DFT results

Crystal  Space group  Case  Functional  Remark  Result
Ti3SnS8  P-4m2  at 20 GPa  SevenNet-0 (machine-learned potential)  -  volume 16.3 Å³/atom
NiO  -  sheet, -1.5% biaxial strain in its plane  LDA  -  density of states within about 0.2 eV of the Fermi level 1.107 states/eV per atom; largest spin moment on one atom 0.001 μB; spin polarisation near the Fermi level -23.36 %
ZnHgCdTe₃  P3m1  -  PET-MAD-S 1.6 (machine-learned potential)  -  volume 33.0 Å³/atom
BiCuTe₂  R-3m  -  r²SCAN  -  density 8.142 g/cm³; mean distance to the nearest neighbour 2.929 Å; lattice constant a 4.241 Å; lattice constant c 20.73 Å; mean distance from the Te site to its 6 nearest neighbours 3.004 Å
Y₂GeSiO₇  Cm  (010) biaxial strain, ε = +1.5%  PBE  -  volume 14.1 Å³/atom
Hf₂GeSiO₈  I-4  -  LDA  doubtful: it includes the strain energy of another functional's geometry  formation energy -3.23 eV/atom
GaNaSeTe  P4mm  -  AM05  -  density of states within about 0.2 eV of the Fermi level 0.368 states/eV per atom; mean Fermi velocity 7.380 10⁵ m/s
AlScYN₃  Imm2  (001) biaxial strain, ε = +3.6%  PBEsol  -  electron effective mass 0.31 m_e